First-principles data

We ran PET-OMat-S (machine-learned potential) on I substituting for Te in a sheet of Ga2S2Te (1 in 12) and found that its substitution energy E_sub is -0.3 eV.
We ran PBEsol on Co7Cu (R-3m) and found that its density of states within about 0.4 eV of the Fermi energy is 1.047 states/eV per atom, its spin polarisation in the vicinity of the Fermi level is -60.02 %, its G_H is 107.2 GPa, its aggregate Young's modulus Y (VRH) is 278.3 GPa, its single-crystal elastic constant C11 is 410.9 GPa and its single-crystal elastic constant C12 is 164.8 GPa.
When Co7PdMn4Ga4 (Amm2) (pair in the middle configuration) is calculated with PBEsol, the density of states within about 0.4 eV of the Fermi energy is 0.591 states/eV per atom, the spin polarisation in the vicinity of the Fermi level is 54.93 %, the net spin magnetisation per cell is 34.48 Bohr magnetons, the max. atomic spin moment m_s is 2.907 Bohr magnetons and the pairwise interaction energy ΔE_int (positive = repulsive) is -0.035 eV.
When a (0 1 0) slab of ordered Mg0.5Cd0.5Te (Cm) (slab thickness = 11.4 Å) is calculated with HSE06, the ionisation energy is 6.1 eV.
When YMoN3 (C2/c) is calculated with PBEsol, the ΔH_f is -1.0 eV per atom.
We ran MVS on the neutral V_Si defect in Mg2TiSiN4 (Pmn2_1) (simulation box of 32 atoms) and found that its theoretical widest band gap in the vicinity of the Fermi level is 2.021 eV and its theoretical gap between the highest occupied and lowest unoccupied levels is 0.034 eV.
When a (11-20) slab of BaZnSi (P6_3/mmc) (slab thickness = 8.6 Å) is calculated with BEEF-vdW, the EA is 3.1 eV.
We ran optB88-vdW on the Cd_In defect in Mg6RhIn2 (P31m) (on 1 of 12 sublattice sites) (remark: doubtful: it includes the strain energy of another functional's geometry) and found that its substitution energy E_sub is 0.0 eV.
When the neutral Ir_Ge defect in half-Heusler NbIrGe (simulation box of 48 atoms) is calculated with HSE06 (remark: doubtful: the run may have ended in a false, metastable or unconverged electronic or spin state), the theoretical gap between the highest occupied and lowest unoccupied levels is 0.000 eV.
When cotunnite PbCl2 is calculated with PET-OMAD-S (machine-learned potential), the ΔH_f is -1.2 eV per atom. Measurements on it find a formation enthalpy of -1.24 eV/atom (single crystal, 298 K, emf).
We ran r2SCAN on the O_C defect in SrMo2Si2C (P4/mmm) (on 1 of 4 sublattice sites) and found that its cell parameter a is 4.213 Å, its unit-cell parameter c is 5.573 Å, its mean dopant–neighbour distance over the 4 closest atoms is 2.169 Å and its relative change in volume per atom is -0.381 %.
When WV3Se8 (Cm) is calculated with rev-vdW-DF2, the magnetic moment is 0.2 Bohr magnetons per atom.